Formula	Space group	Case	Theory	Remark	Result
Y2C electride	R-3m	-	optB86b-vdW	-	density of electronic states g(E) within roughly 0.2 eV on either side of the Fermi level 0.926 states/eV per atom; ⟨v_F⟩ 2.127 10⁵ m/s
tetragonal PdPt6Fe7	P4/mmm	-	MACE-MPA-0 (machine-learned potential)	-	elastic modulus C44 102.4 GPa; Poisson's ratio (Voigt–Reuss–Hill average) 0.313
tetragonal Al4Pd3Mn(1 1 0) slab	P4/mmm	10.5 Å film	DFT-PBEsol	-	average nearest-neighbor distance 2.554 Å; slab thickness d between the centres of the outermost atoms 8.694 Å; minimum nearest-neighbour distance 2.470 Å
tetragonal Rh2CaGe2	I4/mmm	Hf at the Ca position (HfCa), 1 in 5	DFT-r2SCAN	-	substitution energy 1.60 eV
rhombohedral AlCl3	R-3	2D sheet, 3 layers	r2SCAN+rVV10	-	cleaving energy 0.21 J/m^2
tetragonal CoNbTi2(1 1 0) slab	P4/mmm	4.2 Å film	DFT-PBEsol	-	workfunction 4.19 eV
monoclinic Mo3Nb2(1 0 0) slab	C2/m	6.5 Å film	DFT-PBEsol	-	workfunction 3.60 eV
monoclinic AlGa2PAs2	C2	neutral As vacancy (VAs) (site 3 of 4), 48-atom cell	TASK	-	total magnetization of the cell 1 Bohr magnetons; largest on-site spin moment 0.280 Bohr magnetons
Sn2Ge2SSe3	Cm	-	DFT-r2SCAN	-	mean atomic volume 25.2 Å3/atom
orthorhombic YB2C	Pbam	-	PET-OMat-S (machine-learned potential)	-	incompressibility 175 GPa
rhombohedral Al2Ga6P5Sb3	R3m	neutral P on the Al site (PAl) (site 2 of 2), 48-atom cell, from the pure elements	r2SCAN+D4+SOC	doubtful: it includes the strain energy of another functional's geometry	formation energy 2.07 eV
hexagonal MoWV2S8	P-6m2	neutral native W interstitial (W_i), 36-atom cell	r2SCAN+D3(BJ)	-	density of electronic states g(E) within roughly 0.4 eV on either side of the Fermi level 0.256 states/eV per atom; spin polarization P close to the Fermi level -22.95 %; total magnetization of the cell 2.881 Bohr magnetons; largest on-site spin moment 0.901 Bohr magnetons